Calculated properties

gas-phase reaction MoOCl4 + Si(CH3)(OSiH3)3 → Mo(OSi(OSiH3)3)(CH3)Cl4, second reactant: a molecular model of a methyl; surface modeled: a low-k organosilicate
functional: PBE0-D3(BJ)//ωB97X-D3(BJ)
remark: not checked against measurements; the new group bends back onto the metal, which a surface may not allow
reaction enthalpy at 298 K: 11.8 kJ/mol

gas-phase addition MoO2(acac)2 + SiH2Cl2 → MoO(SiH2ClO)(acac)2Cl, acac: acetylacetonate
functional: r2SCAN-D4//ωB97X-D3(BJ) (ωB97X-V for some structures)
remark: not checked against measurements
reaction enthalpy at 298 K: -11.0 kJ/mol

the gas-phase ligand exchange Ti(CH3)Cl3 + SiH2I2 → Ti(CH3)Cl2I + SiH2ClI
functional: PBE0-D3(BJ)//ωB97X-D3(BJ)
remark: not checked against measurements
reaction enthalpy at 298 K: 1.8 kJ/mol

protolytic elimination of CH₃CHCH₂ from Rh(CH₂CHCH₂)₃ + HBr to form Rh(CH₂CHCH₂)₂Br in the gas phase
functional: PBE0-D3(BJ)//ωB97X-D3(BJ)
remark: the same calculation in ωB97M-V missed its lab check on transition metals' reaction enthalpies
reaction enthalpy at 298 K: -66.0 kJ/mol

the gas-phase ligand exchange IrF6 + GeH4 → IrHF5 + GeH3F
functional: r2SCAN-D4//ωB97X-D3(BJ)
remark: not checked against measurements; strong spin-orbit coupling is left out
reaction enthalpy at 298 K: -46.7 kJ/mol

silyl-transfer reaction SiH₂I₂ + Si₂Cl₆ → SiH₂ISiCl₃ + SiCl₃I in the gas phase
functional: PBE0-D3(BJ)//ωB97X-D3(BJ)
remark: not checked against measurements
reaction enthalpy at 298 K: 3.2 kJ/mol

the gas-phase ligand exchange Co(tmeda)Cl2 + SiH3N(CH3)2 → Co(N(CH3)2)(tmeda)Cl + SiH3Cl, tmeda: tetramethylethylenediamine
functional: ωB97M-V//ωB97X-D3(BJ)
remark: not checked against measurements
reaction enthalpy at 298 K: 94.0 kJ/mol
Gibbs energy of reaction at 100 °C and 1 bar: 99.6 kJ/mol
Gibbs energy of reaction at 200 °C and 1 bar: 101.4 kJ/mol
Gibbs energy of reaction at 300 °C and 1 bar: 103.3 kJ/mol
Gibbs energy of reaction at 400 °C and 1 bar: 105.1 kJ/mol

F + In(CH₃)₃ → HF + In(CH₂)(CH₃)₂ (abstraction, gas phase)
functional: r2SCAN-D4//ωB97X-D3(BJ)
reaction enthalpy at 298 K: -153.7 kJ/mol

protolytic elimination of HCl from HfH₃Cl + H₂ to form HfH₄ in the gas phase
functional: r2SCAN-D4//ωB97X-D3(BJ)
remark: the same calculation in ωB97M-V missed its lab check on transition metals' reaction enthalpies
reaction enthalpy at 298 K: 221.9 kJ/mol

protolytic elimination of HCl from Ta(OH)₃Cl₂ + H₂O to form Ta(OH)₄Cl in the gas phase
functional: CCSD(T)//ωB97X-D3(BJ)
remark: the same calculation in ωB97M-V missed its lab check on transition metals' reaction enthalpies
reaction enthalpy at 298 K: 10.8 kJ/mol

the gas-phase abstraction Pt(CH3)3Cp + Cl → Pt(CH2)(CH3)2Cp + HCl
functional: PBE0-D3(BJ)//ωB97X-D3(BJ)
remark: the same calculation in ωB97M-V missed its lab check on transition metals' reaction enthalpies
reaction enthalpy at 298 K: -20.2 kJ/mol

gas-phase ligand-exchange reaction SiCl₃CH₃ + Al(CH₃)₃ → SiCl₂(CH₃)₂ + Al(CH₃)₂Cl
functional: PW6B95-D3(BJ)//ωB97X-D3(BJ)
remark: not checked against measurements
reaction enthalpy at 298 K: -88.6 kJ/mol